Formula & Case & Theory & Remark & Impurity scattering potential for electrons (rms matrix element times cell volume) at q = 0.56 Å⁻¹ and 0.92 eV from the conduction band edge [eV Å³] \\
\hline
β-Ga$_{2}$O$_{3}$:Ge (C2/m, [Ge] = 6.3×10²⁰ cm⁻³, on 1.67% of Ga sites) & r2SCAN cell dimensions of the dopant-free crystal, periodic neutral dopants on 4-coordinate sites with O ligands, local point group m, spin-orbit effects excluded & LAK on r2SCAN geometries & not checked against measurements; another form is close in energy, and other methods may prefer it & 70 \\